WC gives BiSb₆ in No. 12 a V/N of 30.0 Å3/atom.